1. SiO2 (amorphous, low density), one N2 molecule: rev-vdW-DF2 on r2SCAN+rVV10 geometries (remark: not checked against measurements; the glass is a bond-switching model) energy of solution at the energetically preferred site (w.r.t. the free gas, negative means bound, median of 5 model cells) -0.25 eV
2. Si27C18O45H54 model of organosilicate glass (SiCOH) with a methyl-to-silicon ratio of 2:3, one CH4 molecule: PBE0-D3(BJ) on r2SCAN+rVV10 geometries (remark: not checked against measurements; the glass is a bond-switching model) energy of solution at the energetically preferred site (w.r.t. the free gas, negative means bound, median of 5 model cells) -0.25 eV